crystal  space group  system  theory  remark  result
ZrMoC₂  P4/mmm  biaxially strained by +1.5% in the (001) plane  r²SCAN  -  average DOS within approximately ±0.2 eV of the Fermi level 0.424 states/eV per atom; average band velocity magnitude at EF 6.388 10⁵ m/s; mean in-plane stress (negative in compression) 9.087 GPa
Ni₂O₂Se  I4₁md  P = 4.5 GPa  PBEsol  doubtful  mean atomic volume 11 Å³/atom
Cs2Ge2Br3I3  Cm  -3.6% biaxial strain in the (001) plane, other dimensions held  GLLB-SC  -  theoretical bandgap 0.3 eV
BiAlO₃  R3m  -  PBE+D3(BJ)  -  directionally averaged hole effective mass (harmonic mean) 1.407 m₀